With HSE06, we obtain for the (Sn<sub>Si</sub>–B<sub>Si</sub>) defect complex in α-quartz silicon dioxide (in its lowest form at each charge) (remark: not checked against measurements) a lowest principal value of the elastic dipole (positive if it expands the crystal) (charge -1, Fermi level at the valence band top) of -4.8 eV, a middle principal value of the elastic dipole (positive if it expands the crystal) (charge -1, Fermi level at the valence band top) of -1.3 eV and a highest principal value of the elastic dipole (positive if it expands the crystal) (charge -1, Fermi level at the valence band top) of 4.0 eV.
With rev-vdW-DF2, we obtain for the S penetration TS at RhAl(110) (Al/Rh-terminated) (1.3 S atoms/nm², between its most stable site on the surface and that 2.15 to 4.3 Å deep) (remark: the saddle leads to a state with a displaced host atom) a vibrational frequency of S in the fixed host (lower of two modes across the path) of 294 cm⁻¹ and a vibrational frequency of S in the fixed host (higher of two modes across the path) of 406 cm⁻¹.
Calculations on N on O's site next to a vacancy of O in beta-Ga2O3 [C2/m] (on the O site with 4 Ga neighbours at a mean 2.01 Å and the O site with 3 Ga neighbours at a mean 1.87 Å, net spin 1 μB at charge 0 and 0 μB at charge -1, in a metastable form at charge 0) with DD-r²SCAN (remark: one charge is never the lowest (negative U); the host also self-traps holes; such values missed their lab check) yield an emission width at 0 K (hole capture at charge -1) of 0.52 eV.
With r2SCAN, we obtain for an ordered alloy with Hf on 1 of 16 W sites in W [Im-3m] (neutral W15Hf cell of symmetry Pm-3m, in tension along [100], other stresses relaxed) (remark: not checked against measurements; earlier instabilities weren't tested) an ideal tensile strength (first peak of the true stress) of 31.5 GPa, an engineering tensile strain at the peak stress of 15 % and a change in the ideal tensile strength from the pure host's of -2.6 %.
Calculations on the (Ti<sub>In</sub>–Mg<sub>In</sub>) defect complex in bixbyite indium sesquioxide [Ia-3] (charge 0, on the In site with 6 O at 2.18 Å and the In site with 6 O at 2.13 to 2.23 Å, atom: O with 1 Ti at 2.06 Å, 2 In at 2.13 to 2.20 Å and 1 Mg at 2.15 Å, 2.1 Å from the defect) with HSE06 ΔSCF on r²SCAN geometries (remark: such values missed their lab check) yield a core-level O 1s binding-energy shift (relative to the perfect crystal) of -0.22 eV.
Calculations on Ti-alloyed polar Pca2₁ HfO<sub>2</sub> with Ti on 6.25% of cation sites ((001) film at 0% biaxial strain, one quasi-random Hf30Ti2O64 cell, uniform polarization reversal with oxygen crossing the cation planes, through Pbcm) with r²SCAN+rVV10 (remark: this method missed its lab check; real films switch at far lower fields) yield an intrinsic coercive field from the path's steepest slope (forward) of 16.8 MV/cm and an intrinsic coercive field from the path's steepest slope (backward) of 16.8 MV/cm.
With HISS, we obtain for interstitial H near the interface of Al2O3 on cation-terminated In0.5Ga0.5As(001) (0.4 Å into the amorphous Al2O3 from interface 1, the upper cation-terminated (001) face of In0.5Ga0.5As against Al2O3, bonded to 1 O at charge +1, bonded to 1 In at charge -1, Fermi level at the VBM of In0.5Ga0.5As, against H2 molecules) (remark: one site in one model; includes a wider rearrangement of the stack; not converged with the cell's size; not checked against measurements) a formation energy (charge -1) of 1.80 eV.
Calculations on cleavage along a (0001) plane doped with Te at Ru sites in ruthenium metal (Ru) [P6<sub>3</sub>/mmc] (3.95 Te per nm² or 1 per 4 primitive cells of the plane, neutral cell, cut between atomic planes 2.13 Å apart) with r2SCAN yield a rigid separation energy (at a rigid opening of 0.25 Å) of 0.375 J/m², a rigid separation energy (at a rigid opening of 0.45 Å) of 0.932 J/m², a rigid separation energy (at a rigid opening of 0.5 Å) of 1.079 J/m², a rigid separation energy (at a rigid opening of 0.65 Å) of 1.517 J/m², a rigid separation energy (at a rigid opening of 0.9 Å) of 2.185 J/m² and a rigid separation energy (at a rigid opening of 1.4 Å) of 3.169 J/m².
With optB88-vdW//rev-vdW-DF2, we obtain for the dissociation of adsorbed C<sub>2</sub>H<sub>4</sub> into 2 adsorbed CH<sub>2</sub> on Si-terminated HfSi(210) (b < c < a setting) (remark: the same calculation in rev-vdW-DF2 missed its lab check) an activation barrier from the adsorbed reactant of 1.34 eV and an energy of the transition state relative to the gas-phase reactant of 0.49 eV.
Calculations on the gas-phase ion-pair formation e⁻ + Co(NH2)(iPr-amd) → Co(iPr-amd)⁺ + NH2⁻ + e⁻ (iPr-amd: N,N'-diisopropylacetamidinato) with ωB97M-V//ωB97X-D3(BJ) (remark: not checked against measurements) yield a thermochemical threshold energy at 0 K of 8.83 eV.
With ωB97X-D3(BJ), we obtain for the gas-phase ligand-exchange reaction HfCl<sub>4</sub> + SiF<sub>4</sub> → HfCl<sub>3</sub>F + SiClF<sub>3</sub> a Hf-Cl distance (reacting bond in the first reactant) of 2.31 Å, a Hf-Cl Mayer bond order (reacting bond in the first reactant) of 1.17, a Hirshfeld charge on the Hf in the first reactant of 0.66 e, a Si-F distance (reacting bond in the second reactant) of 1.57 Å, a Si-F Mayer bond order (reacting bond in the second reactant) of 1.20 and a Hirshfeld charge on the Si in the second reactant of 0.69 e.
Calculations on the reaction C2H5* + H* → C2H6(g) (recombinative desorption) at two neighbouring top atoms (N-C2H5 and N-H) on H-precovered GaN(000-1), reaction site excepted (H on three top atoms in four, 1.05 nm² cell) with rev-vdW-DF2//r²SCAN+rVV10 (remark: not checked against measurements) yield a reaction energy (to the separated products) of 3.92 eV.
Calculations on an O atom (bonded to 1 In, 1 Ga and 1 Zn; 2.81 Å from the defect) at an O vacancy (charge 0; the missing O was bonded to 2 In and 2 Zn; nearest metals Zn at 1.4 Å, In at 1.8 Å, Zn at 2.3 Å, In at 3.1 Å and Zn at 3.2 Å) in amorphous In-Ga-Zn-O (In:Ga:Zn = 1:3:2) with r2SCAN (remark: such values missed their lab check; a learned potential made the glass; the sign means little, as η is near 1) yield a quadrupole coupling C_Q of ¹⁷O of 4.82 MHz and a field-gradient asymmetry η of 0.95.
Calculations on the aqueous conversion of [Y(C3H3O4)(H2O)7]²⁺ (square antiprismatic, singlet, ligand bound by 1 carboxyl O, protonated at carboxyl O) to [Y(C3H3O4)(H2O)6]²⁺ (capped octahedral, singlet, ligand bound by 1 carboxyl O, protonated at carboxyl O) (balanced by liquid water; ligand, in any protonation state: malonate) with LC-ωPBE-D3(BJ)/SMD//B3LYP-D4 with no outer waters (remark: not checked against measurements) yield a standard Gibbs energy change at 25 °C of 4.7 kJ/mol.
With HSE06, we obtain for the (N<sub>As</sub>–Ga<sub>As</sub>) defect complex in gallium(III) arsenide (GaAs) (in its lowest form at each charge) (remark: the spin is unsure) a transition level above valence band (0/-1) of 0.51 eV, a pressure coefficient of the transition level's height above the valence band (0/-1) of -3 meV/GPa and a pressure coefficient of the transition level's depth below the conduction band (0/-1) of 121 meV/GPa.
Calculations on an O atom (neighbours Ga at 1.82 Å (which has 4 O), Zn at 1.93 Å (3 O), Zn at 1.95 Å (4 O); 3.51 Å from the defect) at an O vacancy holding one H (charge 0; as H on metal; the missing O was bonded to 4 Zn; nearest metals Zn at 2.0 Å, Zn at 2.0 Å, Zn at 2.1 Å, Zn at 2.3 Å and Zn at 3.5 Å) in amorphous oxide of Ga and Zn in the atomic ratio 1:5 with HSE06 on r²SCAN geometries (remark: a learned potential made the glass; it may ionize in a larger cell; this form is never the stable one in HSE06) yield a net s spin on the atom (in its PAW sphere) of 0.008 electrons and a net p spin on the atom (in its PAW sphere) of 0.047 electrons.
Calculations on polar orthorhombic (Pca21) HfO2 with Gd on 6.25% of the cation sites and compensating vacancies on 1.56% of the O sites ((111) film at +2% biaxial strain, one quasi-random Hf30Gd2O63 cell, lowest unconstrained path found for polarization reversal in 32 formula units) with HSE06 on r²SCAN+rVV10 geometries (remark: 4f levels left out) yield a calculated band gap (at the transition state) of 4.9 eV.
Calculations on the uncharged aqueous species [ReO<sub>3</sub>(C<sub>2</sub>HO<sub>4</sub>)(H<sub>2</sub>O)<sub>2</sub>] (distorted octahedral, singlet, ligand bound by 1 carboxyl O, protonated at carboxyl O; ligand, in any protonation state: oxalate) with ωB97M-V/SMD//B3LYP-D4 with no outer waters yield a Wiberg bond order from Re to the ligand's carboxyl O of 0.33, a lowest Wiberg bond order from Re to oxo of 1.57, a highest Wiberg bond order from Re to oxo of 1.59, a lowest Wiberg bond order from Re to water of 0.24 and a highest Wiberg bond order from Re to water of 0.26.
Calculations on one Sc atom on free-standing monolayer 1T-HfS2 with one S vacancy in the upper face with RPBE on r²SCAN+rVV10 geometries (remark: the same calculation in r2SCAN+rVV10 missed its lab check; a site away from the opening is lower) yield a binding energy (at its deepest site, against the free atom, positive if bound) of 3.70 eV and an energy relative to an adatom on the pristine sheet (at its deepest site) of 0.11 eV.
Calculations on a Ga atom (with a share of the trapped electrons; neighbours O at 1.85, 1.87 and 1.96 Å; nearest metal In at 2.70 Å; 1.87 Å from the defect) at an O vacancy holding one H (charge -1; as H on metal; the missing O was bonded to 3 In and 1 Ga; nearest metals In at 1.8 Å, Ga at 1.9 Å, In at 2.4 Å, In at 2.8 Å and In at 3.4 Å) in amorphous In-Ga-Zn-O (In:Ga:Zn = 10:1:1) with r2SCAN (remark: a learned potential made the glass; it may ionize in a larger cell; metals trap two of the electrons, and in HSE06 such forms are almost never as stable as charge +1) yield a gain of s electrons in the atom's sphere (relative to the same atom without the defect) of 0.09.
With PBE0-D3(BJ)//ωB97X-D3(BJ), we obtain for the gas-phase protolysis SiH3N(CH3)2 + HN(CH3)2 → SiH2(N(CH3)2)2 + H2 a reaction enthalpy at 298 K of -57.4 kJ/mol.
Calculations on a Cr<sub>Ti</sub> center in anatase titania [I4<sub>1</sub>/amd] (net spin 2 μB at charge +2 and 1 μB at charge +1) with DD-r²SCAN (remark: the same atoms are lower as another defect; the spin is unsure; the host itself traps this carrier about as well) yield a transition level above valence band (+2/+1) of 0.92 eV and a transition level below conduction band (+2/+1) of 3.05 eV.
With HSE06 on r²SCAN geometries, we obtain for an O atom (neighbours Ga at 1.86 Å (which has 4 O), Ga at 2.09 Å (4 O), In at 2.17 Å (6 O), In at 2.33 Å (6 O); 2.36 Å from the defect) at an O vacancy (charge 0; the missing O was bonded to 1 In and 2 Ga; nearest metals In at 1.5 Å, Ga at 1.6 Å, Ga at 2.4 Å, Zn at 2.7 Å and In at 3.4 Å) in amorphous In-Ga-Zn oxide (In:Ga:Zn = 3:1:1) (remark: such values missed their lab check; a learned potential made the glass) a quadrupole coupling C_Q of ¹⁷O of -2.26 MHz and a field-gradient asymmetry η of 0.46.
Calculations on an O atom (bonded to 3 Ga at 1.88 to 1.98 Å; 2.3 Å from the defect's centre; 4.1 Å into the amorphous InGaZnO4 from the interface) at N on O's site with added H (charge +5; spin moment 1 μB; 3.7 Å into the amorphous InGaZnO4 from the interface) in a stack of amorphous InGaZnO<sub>4</sub> capped with amorphous Al<sub>2</sub>O<sub>3</sub> with HSE06 ΔSCF (remark: atoms' shifts narrowly missed their lab check; one small model of the interface; the mean of any spin-split line; includes a wider rearrangement of the stack; an unsure alignment; atoms move off their sites) yield a core-level O 1s binding-energy shift (relative to the same atom without the defect) of 1.22 eV.
With HSE06 on r²SCAN geometries, we obtain for S on Te's site at the perfect screw dislocation in ZnTe [F-43m] (Burgers vector 1/2⟨110⟩, line along ⟨110⟩, lowest core structure found, one defect per 17.3 Å of line) (remark: not checked against measurements) a most stable charge state (at the core, Fermi level at mid-gap) of 0.00 e, a most stable charge state (in the bulk, Fermi level at mid-gap) of 0.00 e and a transition level above the bulk valence band (+2/0, at the core) of 0.24 eV.
With r²SCAN+rVV10, we obtain for the removal of one surface atom as TiS(g) on TiN(100) slab, initially bare, with S surface coverage of 2.8 atoms per square nanometre (0.71 nm² cell) (remark: not checked against measurements; a rebuilt layer, which a real surface needn't reach; an upper bound) a removal energy (at the easiest site found, with any ligands taken from the surface) of 7.20 eV.
With HSE06, we obtain for Hf<sub>0.5</sub>Zr<sub>0.5</sub>O<sub>2</sub> in the monoclinic P21/c structure, Mg content 3.12% of cation sites, oxygen-vacancy content 1.56% compensating and 1.56% uncompensated, per oxygen site (stress-free, one quasi-random Zr16Hf15MgO62 cell) (remark: not checked against measurements) a calculated band gap (counting any defect levels) of 2.7 eV.
Calculations on a Mn<sub>Al</sub> center in aluminum nitride (AlN) (charge +2, spin 1, about C3v symmetry, nucleus: N with 1 Mn at 1.80 Å and 3 Al at 1.98 to 2.00 Å, 1.8 Å from the atom with the most spin, mean of 3 alike) with r²SCAN on HSE06 geometries (remark: in a test radical the isotropic part was over 25% off the all-electron value) yield an isotropic ¹⁴N hyperfine coupling a of -1.58 MHz and an axial ¹⁴N hyperfine coupling b (A∥ = a + 2b) of -1.91 MHz.
With LAK on r²SCAN geometries, we obtain for Ge-doped InGaZnO<sub>4</sub> (R3m, 11.1% of Zn sites substituted, 1.4×10²¹ cm⁻³) (crystal with Ga and Zn in separate layers, periodic array of neutral dopants, at the undoped r2SCAN lattice, site symmetry m, no spin-orbit coupling) (remark: the same calculation in HSE06 missed its lab check) an optical effective mass along c (undoped host with as many electrons in rigid bands) of 0.957 m_e and an optical effective mass perpendicular to c (undoped host with as many electrons in rigid bands) of 0.535 m_e.
Calculations on substitutional Ru–V_Al pair diffusion along the Σ3 (112)[1-10] symmetric tilt grain boundary in CsCl-type IrAl with RPBE (remark: not checked against measurements; the defect's lowest form includes an antisite, and might come apart; not relaxed in its magnetic state) yield a segregation energy from the same defect in bulk IrAl (negative if bound) of -0.50 eV.
Calculations on I trapped at a vacancy in Al [Fm-3m] (vacancies in equilibrium, under 1 bar of I2, if no compound forms) with r²SCAN+rVV10 on rescaled r²SCAN geometries (remark: not checked against measurements) yield a log10 of the solubility in I atoms per host atom (100 °C) of -45.6, a log10 of the solubility in I atoms per host atom (400 °C) of -27.3 and a log10 of the solubility in I atoms per host atom (800 °C) of -18.7.
With r2SCAN, we obtain for an In atom (bonded to 4 O; 3.51 Å from the defect) at two interstitial H from a split H2 (charge 0; as one H on metal and a hydroxyl; the metals nearest to either H are Zn at 1.6 Å, Zn at 2.3 Å, Zn at 2.4 Å, Zn at 2.4 Å and Zn at 2.6 Å) in amorphous oxide of In and Zn in the atomic ratio 1:3 (remark: such values missed their lab check, which had only other elements; a learned potential made the glass; the sign means little, as η is near 1) a quadrupole coupling C_Q of ¹¹⁵In of 191 MHz and a field-gradient asymmetry η of 0.92.